formula & symmetry & case & functional & result \\
\hline
Hf1 S1 Se1 & - & two-dimensional structure, in-plane strain: +0.8%, biaxial & WC & calculated lowest direct band-gap energy E_dir 1.557 eV \\
Hf1 S4 Sn1 & No. 164 & pressurized to 0.5 GPa & LDA+SOC & direction-averaged hole mass mh (harmonic mean) 0.625 m_e \\